Relaxed structures from a DFT study of the reaction AlMe2* → AlMe* + Me* (further dissociation; following AlMe3 → AlMe2* + Me*; the grafted Al is bonded to one N of the surface) on bare TiN(100)

They can include metastable forms and reference structures, such as a clean host or a free molecule. Learned potentials proposed many of the starting structures, and made any amorphous part.

A slab (AlC3H9N52Ti52, net moment 0.6 μB), relaxed in r2SCAN+rVV10 with the first 52 atoms held:
117
Lattice="10.77 0 0 0 10.77 0 0 0 22.5" pbc="T T F"
N 0 0 6
Ti 2.071 0.414 6
N 4.142 0.828 6
Ti 6.214 1.243 6
N 8.285 1.657 6
Ti 10.356 2.071 6
N 1.657 2.485 6
Ti 3.728 2.9 6
N 5.799 3.314 6
Ti 7.87 3.728 6
N 9.942 4.142 6
Ti 1.243 4.557 6
N 3.314 4.971 6
Ti 5.385 5.385 6
N 7.456 5.799 6
Ti 9.527 6.214 6
N 0.828 6.628 6
Ti 2.9 7.042 6
N 4.971 7.456 6
Ti 7.042 7.87 6
N 9.113 8.285 6
Ti 0.414 8.699 6
N 2.485 9.113 6
Ti 4.557 9.527 6
N 6.628 9.942 6
Ti 8.699 10.356 6
Ti 0 0 8.112
N 2.071 0.414 8.112
Ti 4.142 0.828 8.112
N 6.214 1.243 8.112
Ti 8.285 1.657 8.112
N 10.356 2.071 8.112
Ti 1.657 2.485 8.112
N 3.728 2.9 8.112
Ti 5.799 3.314 8.112
N 7.87 3.728 8.112
Ti 9.942 4.142 8.112
N 1.243 4.557 8.112
Ti 3.314 4.971 8.112
N 5.385 5.385 8.112
Ti 7.456 5.799 8.112
N 9.527 6.214 8.112
Ti 0.828 6.628 8.112
N 2.9 7.042 8.112
Ti 4.971 7.456 8.112
N 7.042 7.87 8.112
Ti 9.113 8.285 8.112
N 0.414 8.699 8.112
Ti 2.485 9.113 8.112
N 4.557 9.527 8.112
Ti 6.628 9.942 8.112
N 8.699 10.356 8.112
N 0 0.001 10.24
Ti 2.063 0.445 10.22
N 4.14 0.827 10.243
Ti 6.212 1.26 10.231
N 8.287 1.661 10.247
Ti 10.377 2.077 10.232
N 1.656 2.485 10.243
Ti 3.701 2.892 10.217
N 9.941 4.14 10.245
Ti 1.252 4.526 10.217
N 3.316 4.97 10.243
Ti 5.398 5.372 10.236
N 7.458 5.795 10.244
Ti 9.52 6.206 10.229
N 0.828 6.622 10.239
Ti 2.899 7.039 10.218
N 4.97 7.453 10.237
Ti 7.044 7.855 10.235
N 9.114 8.289 10.239
Ti 0.418 8.703 10.218
N 2.484 9.119 10.237
Ti 4.552 9.53 10.219
N 6.625 9.942 10.239
Ti 8.694 10.374 10.236
N 5.793 3.313 10.252
Ti 7.858 3.723 10.3
Ti 4.134 0.812 12.24
Ti 10.01 4.149 12.233
Ti 3.292 4.979 12.239
Ti 0.826 6.648 12.226
Ti 4.954 7.454 12.231
Ti 9.124 8.304 12.233
Ti 2.486 9.104 12.228
Ti 6.614 9.926 12.232
Ti 0.017 10.768 12.235
Ti 8.293 1.581 12.272
Ti 5.708 3.301 12.291
Ti 7.458 5.876 12.272
N 2.073 0.401 12.362
N 6.203 1.224 12.372
N 10.356 2.067 12.351
N 3.723 2.898 12.367
N 7.892 3.733 12.425
N 1.24 4.568 12.362
N 5.369 5.395 12.372
N 9.537 6.221 12.375
N 2.896 7.043 12.387
N 7.037 7.88 12.398
N 0.419 8.7 12.385
N 4.549 9.525 12.384
N 8.703 10.345 12.396
Ti 1.662 2.467 12.523
Al 7.562 3.658 14.292
H 8.431 1.104 14.584
H 7.4 6.343 14.609
C 1.627 2.443 14.682
H 1.104 1.559 15.063
C 8.412 2.067 15.118
H 2.644 2.429 15.09
H 1.122 3.329 15.086
C 7.748 5.443 15.14
H 9.447 2.272 15.407
H 8.784 5.644 15.431
H 7.85 1.843 16.031
H 7.145 5.433 16.055

A slab (AlC3H9N52Ti52), relaxed in r2SCAN+rVV10 with the first 52 atoms held:
117
Lattice="10.77 0 0 0 10.77 0 0 0 22.5" pbc="T T F"
N 0 0 6
Ti 2.071 0.414 6
N 4.142 0.828 6
Ti 6.214 1.243 6
N 8.285 1.657 6
Ti 10.356 2.071 6
N 1.657 2.485 6
Ti 3.728 2.9 6
N 5.799 3.314 6
Ti 7.87 3.728 6
N 9.942 4.142 6
Ti 1.243 4.557 6
N 3.314 4.971 6
Ti 5.385 5.385 6
N 7.456 5.799 6
Ti 9.527 6.214 6
N 0.828 6.628 6
Ti 2.9 7.042 6
N 4.971 7.456 6
Ti 7.042 7.87 6
N 9.113 8.285 6
Ti 0.414 8.699 6
N 2.485 9.113 6
Ti 4.557 9.527 6
N 6.628 9.942 6
Ti 8.699 10.356 6
Ti 0 0 8.112
N 2.071 0.414 8.112
Ti 4.142 0.828 8.112
N 6.214 1.243 8.112
Ti 8.285 1.657 8.112
N 10.356 2.071 8.112
Ti 1.657 2.485 8.112
N 3.728 2.9 8.112
Ti 5.799 3.314 8.112
N 7.87 3.728 8.112
Ti 9.942 4.142 8.112
N 1.243 4.557 8.112
Ti 3.314 4.971 8.112
N 5.385 5.385 8.112
Ti 7.456 5.799 8.112
N 9.527 6.214 8.112
Ti 0.828 6.628 8.112
N 2.9 7.042 8.112
Ti 4.971 7.456 8.112
N 7.042 7.87 8.112
Ti 9.113 8.285 8.112
N 0.414 8.699 8.112
Ti 2.485 9.113 8.112
N 4.557 9.527 8.112
Ti 6.628 9.942 8.112
N 8.699 10.356 8.112
N 10.767 0.003 10.239
Ti 2.054 0.456 10.218
N 4.143 0.832 10.241
Ti 6.24 1.247 10.215
N 8.288 1.66 10.241
Ti 10.353 2.072 10.231
N 1.651 2.486 10.242
Ti 3.704 2.905 10.233
Ti 7.874 3.704 10.24
N 9.945 4.141 10.241
Ti 1.26 4.521 10.229
Ti 9.516 6.204 10.229
N 0.829 6.621 10.242
Ti 2.91 7.025 10.217
Ti 7.041 7.861 10.243
N 9.111 8.291 10.24
Ti 0.411 8.706 10.221
N 2.48 9.12 10.238
Ti 4.553 9.529 10.215
N 6.628 9.941 10.242
Ti 8.692 10.393 10.224
N 5.795 3.31 10.259
N 3.321 4.969 10.274
Ti 5.396 5.388 10.292
N 7.46 5.792 10.259
N 4.972 7.458 10.252
Ti 10.767 0.002 12.236
Ti 4.12 0.817 12.229
Ti 9.958 4.133 12.237
Ti 0.824 6.644 12.229
Ti 9.12 8.287 12.23
Ti 2.467 9.114 12.224
Ti 6.638 9.951 12.238
N 10.354 2.069 12.334
N 3.72 2.878 12.342
Ti 5.804 3.248 12.264
Ti 3.268 4.958 12.336
N 5.431 5.388 12.325
Ti 7.506 5.82 12.321
N 2.877 7.062 12.337
Ti 4.934 7.525 12.28
N 2.068 0.406 12.356
N 6.207 1.238 12.369
N 7.878 3.716 12.353
N 1.246 4.563 12.382
N 9.542 6.218 12.382
N 7.05 7.891 12.381
N 0.412 8.705 12.385
N 4.546 9.534 12.388
N 8.7 10.35 12.357
Ti 8.292 1.659 12.546
Ti 1.66 2.472 12.545
Al 5.294 5.47 14.242
H 8.151 5.864 14.409
C 8.395 1.655 14.686
C 1.588 2.442 14.681
C 7.206 5.621 14.927
H 9.116 0.915 15.051
H 7.421 1.425 15.132
H 1.335 1.45 15.071
H 8.714 2.632 15.062
H 2.56 2.737 15.091
H 0.84 3.147 15.058
H 7.415 4.682 15.448
H 7.126 6.41 15.683

A slab (AlC3H9N52Ti52, net moment 0.6 μB), relaxed in r2SCAN+rVV10 with the first 52 atoms held:
117
Lattice="10.77 0 0 0 10.77 0 0 0 22.5" pbc="T T F"
N 0 0 6
Ti 2.071 0.414 6
N 4.142 0.828 6
Ti 6.214 1.243 6
N 8.285 1.657 6
Ti 10.356 2.071 6
N 1.657 2.485 6
Ti 3.728 2.9 6
N 5.799 3.314 6
Ti 7.87 3.728 6
N 9.942 4.142 6
Ti 1.243 4.557 6
N 3.314 4.971 6
Ti 5.385 5.385 6
N 7.456 5.799 6
Ti 9.527 6.214 6
N 0.828 6.628 6
Ti 2.9 7.042 6
N 4.971 7.456 6
Ti 7.042 7.87 6
N 9.113 8.285 6
Ti 0.414 8.699 6
N 2.485 9.113 6
Ti 4.557 9.527 6
N 6.628 9.942 6
Ti 8.699 10.356 6
Ti 0 0 8.112
N 2.071 0.414 8.112
Ti 4.142 0.828 8.112
N 6.214 1.243 8.112
Ti 8.285 1.657 8.112
N 10.356 2.071 8.112
Ti 1.657 2.485 8.112
N 3.728 2.9 8.112
Ti 5.799 3.314 8.112
N 7.87 3.728 8.112
Ti 9.942 4.142 8.112
N 1.243 4.557 8.112
Ti 3.314 4.971 8.112
N 5.385 5.385 8.112
Ti 7.456 5.799 8.112
N 9.527 6.214 8.112
Ti 0.828 6.628 8.112
N 2.9 7.042 8.112
Ti 4.971 7.456 8.112
N 7.042 7.87 8.112
Ti 9.113 8.285 8.112
N 0.414 8.699 8.112
Ti 2.485 9.113 8.112
N 4.557 9.527 8.112
Ti 6.628 9.942 8.112
N 8.699 10.356 8.112
N -0.001 0.002 10.24
Ti 2.064 0.444 10.221
N 4.141 0.828 10.243
Ti 6.212 1.261 10.23
N 8.287 1.661 10.248
Ti 10.377 2.077 10.232
N 1.656 2.485 10.243
Ti 3.701 2.892 10.217
N 9.941 4.14 10.245
Ti 1.252 4.526 10.217
N 3.315 4.97 10.243
Ti 5.398 5.372 10.236
N 7.457 5.794 10.244
Ti 9.52 6.206 10.229
N 0.828 6.623 10.239
Ti 2.899 7.039 10.218
N 4.97 7.453 10.238
Ti 7.044 7.855 10.235
N 9.114 8.288 10.238
Ti 0.417 8.704 10.218
N 2.484 9.119 10.237
Ti 4.552 9.53 10.22
N 6.625 9.942 10.239
Ti 8.694 10.373 10.236
N 5.793 3.313 10.252
Ti 7.859 3.722 10.3
Ti 0.018 -0.001 12.236
Ti 4.134 0.812 12.24
Ti 10.01 4.149 12.233
Ti 3.292 4.98 12.239
Ti 0.827 6.647 12.226
Ti 4.955 7.454 12.231
Ti 9.124 8.305 12.233
Ti 2.487 9.104 12.228
Ti 6.614 9.926 12.232
Ti 8.293 1.58 12.273
Ti 5.709 3.302 12.292
Ti 7.458 5.877 12.272
N 2.073 0.401 12.363
N 6.202 1.224 12.371
N 10.357 2.067 12.351
N 3.723 2.897 12.367
N 7.892 3.733 12.424
N 1.24 4.568 12.362
N 5.369 5.395 12.372
N 9.538 6.221 12.374
N 2.896 7.043 12.387
N 7.037 7.879 12.399
N 0.419 8.7 12.385
N 4.549 9.525 12.384
N 8.703 10.345 12.397
Ti 1.662 2.47 12.524
Al 7.56 3.656 14.291
H 8.417 1.097 14.583
H 7.396 6.34 14.611
C 1.62 2.459 14.683
H 1.166 1.54 15.07
C 8.412 2.063 15.113
H 2.633 2.53 15.095
H 1.043 3.305 15.075
C 7.75 5.441 15.139
H 9.451 2.26 15.392
H 8.787 5.644 15.424
H 7.855 1.845 16.032
H 7.153 5.429 16.058
